First-principles data

compound & space group & method & avg. distance from Cr to its 6 NNs [Å] \\
\hline
orthorhombic TaCr4NbC6 & No. 47 & DFT (PBEsol) & 2.083 \\
Hf4TiCrC2N4 & Amm2 & DFT (PBEsol) & 2.202 \\